| Compound | Space group | Case | Method | Remark | Result |
|---|---|---|---|---|---|
| CuLa | P63/mmc | fixed LaIr cell | WC | doubtful | mean Fermi velocity 2.587 10⁵ m/s |
| NiPtCu2 | Pmmm | - | DFT-PBEsol | - | mean Fermi velocity 2.533 10⁵ m/s; shear modulus (Hill average) 64.98 GPa; Young's modulus (Hill average) 176.6 GPa; Poisson's ratio (Hill average) 0.359; longitudinal speed of sound in a polycrystal 4.758 km/s; transverse speed of sound in a polycrystal 2.233 km/s |
| AuCa2B | R3m | fixed Ca2IrB cell | mBEEF | doubtful | mean Fermi velocity 4.215 10⁵ m/s |
| L12 TiPt3 | Pm-3m | - | DFT-HSE06 | - | mean Fermi velocity 3.509 10⁵ m/s |